Computed values

Within HSE06 on r²SCAN geometries, an In atom (neighbours O at 2.11, 2.13, 2.14, 2.15 and 2.18 Å; nearest metal Zn at 3.11 Å; 7.48 Å from the defect) at an O vacancy holding one H (charge 0; as H on metal; the missing O was bonded to 2 In and 1 Zn; nearest metals Zn at 1.8 Å, In at 1.8 Å, In at 3.3 Å, Ga at 3.5 Å and In at 3.5 Å) in amorphous In-Ga-Zn oxide (In:Ga:Zn = 4:2:3) (remark: not checked against measurements; a learned potential made the glass; it may ionize in a larger cell; this method's Ga and In couplings were 30 to 70% too small in two measured radicals; the isotropic part lacks core polarization; this form is never the stable one in HSE06) is found to have an isotropic ¹¹⁵In HFCC of 94.0 MHz, a principal value of A(¹¹⁵In) with the smallest magnitude of 92.0 MHz, a principal hyperfine parameter A<sub>ii</sub> of ¹¹⁵In (second largest in magnitude) of 92.0 MHz and a largest-magnitude eigenvalue of the In-115 hyperfine matrix of 99.0 MHz.
Within DD-r²SCAN, a silicon self-interstitial (Si<sub>i</sub>) in 3C-SiC (spin-polarized, total moment 1 μB at charge state +1 and 0 μB at charge state 0) (remark: one charge is never the lowest (negative U)) is found to have a mass-weighted lattice relaxation ΔQ between the +1 and 0 charge states of 0.71 amu^½ Å and a largest shift in atomic position between the relaxed +1 and 0 charge states of 0.05 Å.
a Pca21 Hf<sub>0.5</sub>Zr<sub>0.5</sub>O<sub>2</sub>(001) capacitor with LaO-terminated LaNiO<sub>3</sub>(001) electrodes under short-circuit boundary conditions (8 cation planes thick, ordered alloy, cubic perovskite LaNiO3 strained to fit the film, abrupt single-domain model, polarization counted from cubic fluorite) was studied in self-consistent HSE06 on r²SCAN+rVV10 geometries (remark: not checked against measurements; the electrode is strained by up to 6.2%; an electrode reconstructed; a hybrid is unreliable in the metal), where its electric field in the film perpendicular to the interfaces (positive in the polarisation direction) equals -4.3 MV/cm.
Within ωB97M-V/C-PCM//B3LYP-D4, Si-Si oxidation in SiH(OH)<sub>2</sub>-SiH<sub>3</sub> (Si cluster model) by aqueous H<sub>2</sub>O<sub>2</sub> + HCl (3 additional explicit water molecules, 1 M preassociated etchant, stepwise oxidation) (remark: this method missed its lab check; the change with temperature is unreliable) is found to have a lg(k/s⁻¹) per bond from Eyring theory at 80 °C and c(preassociated etchant) = 1 mol/L of -1.9.
an O vacancy with added H near the interface of amorphous Al2O3 on monolayer WSe2 (1.7 Å into the amorphous Al2O3 from interface 1) was studied in HISS (remark: one site in one model; shallow levels aren't counted), where its thermodynamically stable charge state over the entire 1L-WSe<sub>2</sub> band gap equals 1 e.
An In atom (bonded to 5 O at 2.05 to 2.21 Å; 5.7 Å from the defect's centre; 3.4 Å into the amorphous InGaZnO4 from the interface) at an O vacancy with added H (charge +3; 0.6 Å into the amorphous InGaZnO4 from the interface) in a stack of SiO<sub>2</sub> on InGaZnO<sub>4</sub> (both amorphous, model 2) was studied in r²SCAN ΔSCF on HSE06 geometries (remark: atoms' shifts narrowly missed their lab check; one small model of the interface; includes a wider rearrangement of the stack; atoms move off their sites; the passivant doesn't stay bonded at the defect), where its In 3d core-level shift relative to the same atom in the defect-free structure equals 0.72 eV.
Within rev-vdW-DF2 on r²SCAN+rVV10 geometries, the reaction Ga-O + H2S → Ga-SH + H-O of one molecule with one Ga-O bond in amorphous Ga2O3 (at one 1.85 Å bond picked as typical, with the attacked Ga bonded to 5 O, and the leaving O to 2 Ga at an angle of 126° to the bond) (remark: barely checked against measurements; a learned potential made the glass; other bonds change too; probably about 0.2 eV too low, to judge by coupled cluster on molecules; the search is unsure in glasses with a metal; the attacked bond doesn't fully break) is found to have a transition-state energy relative to the gas-phase molecule and pristine glass of 2.17 eV and an E<sub>a</sub> (from the molecule's lowest state next to the bond) of 0.50 eV.
Within r2SCAN, iridium at the silicon position (Ir<sub>Si</sub>) in Si<sub>2</sub>CN<sub>4</sub> (Aea2) (remark: the spin is unsure) is found to have a N<sub>unpaired</sub> (q = +2) of 1, a N<sub>unpaired</sub> (q = +1) of 0.0, a N<sub>unpaired</sub> (q = 0) of 1, a N<sub>unpaired</sub> (q = -1) of 0.0, a N<sub>unpaired</sub> (q = -2) of 1 and a N<sub>unpaired</sub> (q = -3) of 0.0.
An ordered monolayer of the thiol C12H10S (R-SH → RS* + ½ H2, R = biphenyl-4-yl) on bare Ir(111) surface (packing density 3.93 molecules/nm², 2 per supercell) was studied in rev-vdW-DF2 (remark: this kind of calculation missed its lab check; such tilts were far too large), where its mean θ<sub>tilt</sub> (tail axis to surface normal) equals 30 deg.
Within RPBE on rescaled r²SCAN geometries, one additional He atom incorporated in an amorphous Ti<sub>37</sub>Al<sub>27</sub>C<sub>36</sub> matrix (averaged over structural models, ZPE neglected) (remark: not checked against measurements; a cell of the glass isn't fully settled; the settled glass's own saddles weren't calculated, which makes the barrier unsure; for H in metallic glasses such barriers are mostly above the measured ones; a learned potential made the glass) is found to have a permeation activation energy per atom relative to He gas of 2.84 eV.
Within harmonic transition-state theory on optB88-vdW//rev-vdW-DF2, the reaction CH3NH* → CH3* + NH* on Si-terminated HfSi(210) (axes b < c < a) (remark: the same calculation in rev-vdW-DF2 missed its lab check on barriers) is found to have a log10 of the rate constant of the forward reaction in s⁻¹ at 200 °C of 0.8, a log10 of the rate constant of the forward reaction in s⁻¹ at 300 °C of 3.1, a log10 of the rate constant of the forward reaction in s⁻¹ at 400 °C of 4.6 and a log10 of the reverse reaction rate per site in s⁻¹ at unit coverages and 300 °C of -4.2.
Within HSE06, Pb on Al's site in α-Al2O3 (R-3c) (charge 0, spin 1/2, about C3 symmetry, nucleus: O with 4 Al at 1.81 to 2.01 Å, 4.21 Å from the atom with the most spin, mean of 3 alike) is found to have a smallest-magnitude principal value of the ¹⁷O hyperfine tensor of -4.60 MHz, a ¹⁷O HFC principal value A<sub>ii</sub> (second largest in magnitude) of -4.68 MHz, a ¹⁷O principal hyperfine coupling constant (largest in magnitude) of -8.92 MHz and a core-polarization contribution to the ¹⁷O isotropic hyperfine coupling constant of 0.98 MHz.
Within r2SCAN, H_i in a-In-Si-O (In:Si = 5:1) (hydroxyl form, q = +1, O bound to Si/In at 1.65/2.16 Å, next-closest O to H 1.41 Å away) (remark: a learned potential made the glass; this method's wavenumbers just missed their lab check) is found to have a harmonic wavenumber of the O–H stretching mode of 2093 1/cm, a R_O-H of 1.054 Å and a Bader atomic charge of H of 0.64 e.
the reaction of HF with SiH(GeH<sub>3</sub>)<sub>2</sub>–OH (model compound for SiGe) that cleaves the Si–O linkage in aqueous solution (associative pathway, 3 additional explicit waters, etchant concentration 1 mol/L) was studied in ωB97M-V/C-PCM//B3LYP-D4 (remark: this method missed its lab check; the change with temperature is unreliable), where its log10 of the Eyring rate constant per bond (s⁻¹) at 80 °C and 1 M etchant equals 1.4.
Within DD-r²SCAN, nitrogen on the oxygen site (N<sub>O</sub>) in sinoite (Si<sub>2</sub>N<sub>2</sub>O) (spin-polarized, total moment 2 μB at charge state +1 and 1 μB at charge state 0, not the lowest-energy structure but a metastable one at charge state 0) (remark: the carrier changes its orbital on the way; such barriers missed their lab check, and real ones can be far lower) is found to have an E<sub>b</sub> (Marcus), hole capture, q = 0 of 0.00 eV.
A Si atom (bonded to 4 O at 1.60 to 1.64 Å; 4.8 Å from the defect's centre; 4.0 Å into the amorphous SiO2 from the other interface) at interstitial C (charge 0; 5.7 Å into the amorphous SiO2 from the interface) in a stack of SiO<sub>2</sub>/4H-SiC(1-100) stack was studied in r²SCAN ΔSCF on HSE06 geometries (remark: atoms' shifts narrowly missed their lab check; one small model of the interface; the frozen core made Si's shifts 12% too large in test molecules), where its Si 2p core-level shift relative to the same atom in the defect-free structure equals -0.07 eV.
In-site-doped In<sub>2</sub>O<sub>3</sub> (Ia-3) with [Tl]/([Tl] + [In]) = 1.56% (4.8×10²⁰ cm⁻³) (neutral dopants periodically arranged on sites of symmetry 2 with 6-fold oxygen coordination, undoped lattice constants from r2SCAN, SOC omitted) was studied in TASK on r²SCAN geometries (remark: not checked against measurements; another form is close in energy, and other methods may prefer it), where its electron–dopant scattering potential (rms matrix element × cell volume) for states 0.54 Å⁻¹ apart and 0.99 eV from the band edge equals 190 eV Å³.
the dissociation step *HCOOH → *HCO + *OH on the (100) facet of Rh was studied in harmonic transition-state theory on r²SCAN+rVV10//rev-vdW-DF2 (remark: the same calculation in rev-vdW-DF2 missed its lab check on barriers), where its log10 of the rate constant of the forward reaction in s⁻¹ at 200 °C equals 10.2, its log10 of the rate constant of the forward reaction in s⁻¹ at 300 °C equals 10.4, its log10 of the rate constant of the forward reaction in s⁻¹ at 400 °C equals 10.5, its log10 of the reverse reaction rate per site in s⁻¹ at unit coverages and 300 °C equals 2.8 and its common logarithm of the reaction probability per molecule striking the surface from the gas at 300 °C equals 0.0.
An ordered monolayer of the carboxylic acid C5H10O2 (R-COOH → RCOO* + ½ H2, R = butyl) on bare NiAl(110) (3.46 molecules per nm², 2 per cell) was studied in BEEF-vdW on rev-vdW-DF2 geometries (remark: this kind of calculation missed its lab check; such changes were mostly too negative), where its work function change upon coating equals -1.47 eV.
Within r²SCAN+rVV10//rev-vdW-DF2, SiHCl<sub>3</sub>* → SiCl<sub>3</sub>* + H* on Si-terminated PtSi(011) (b < a < c) with 5.1 F nm⁻² preadsorbed (supercell area of 1.58 nm²) (remark: the same calculation in rev-vdW-DF2 missed its lab check on clean surfaces' barriers; it binds differently on the clean surface) is found to have a ΔΔE_TS (covered − clean, each vs. gas phase) of 0.50 eV.
Ca-Ti co-doped h-BN-like AlN (8.33% Ca, 8.33% Ti of cation sites), constrained to be planar (in-plane lattice fixed to that of wurtzite (0001) at -3% biaxial strain, one Al<sub>40</sub>Ca<sub>4</sub>Ti<sub>4</sub>N<sub>48</sub> special quasirandom structure) was studied in PBEsol (remark: not checked against measurements), where its energy above the wurtzite film equals 566.6 meV per formula unit.
Within r2SCAN, an O atom (bonded to 3 In and 1 Zn; 3.24 Å from the defect) at an O vacancy with one H 3.9 Å away (charge +1; as H on metal; the missing O was bonded to 1 In and 3 Zn; the metals nearest to the vacant site are Zn at 2.0 Å, Zn at 2.1 Å, Zn at 2.4 Å, In at 2.5 Å and In at 3.0 Å) in amorphous In-Ga-Zn oxide (In:Ga:Zn = 3:1:1) (remark: not checked against measurements; a learned potential made the glass; without the cell's charged background, about 0.2 eV higher per unit of positive charge; with the core hole its sign may differ) is found to have an O 1s binding energy shift without final-state effects, relative to the O average in the defect-free film of 0.27 eV and a defect-induced initial-state shift in the O 1s binding energy of the same atom of 0.14 eV.
An ordered monolayer of the amine C8H19N (R-NH2 → RNH2*, R = octyl) on clean ZrN(100) surface (packing density 3.18 molecules/nm², 1 per supercell) was studied in rev-vdW-DF2 (remark: this kind of calculation missed its lab check; such tilts were far too large), where its angle between the chain axis and the surface normal equals 56 deg.
Within PBEsol on HSE06 geometries, the yttrium–hydrogen complex (Y<sub>Hf</sub>–H<sub>i</sub>) in monoclinic HfO<sub>2</sub> (charge -1, spin 1/2, about C1 symmetry, nucleus: Hf with 7 O at 2.04 to 2.26 Å, 5.64 Å from the atom with the most spin) (remark: hardly checked against measurements for such a metal; this charge is never the stable one; the orbital term is left out, and may be large; the isotropic part lacks core polarization) is found to have an A<sub>iso</sub>(¹⁷⁷Hf) of 17.1 MHz and a ¹⁷⁷Hf dipolar HFC A<sub>dip</sub> (A∥ = A<sub>iso</sub> + 2A_dip) of -0.50 MHz.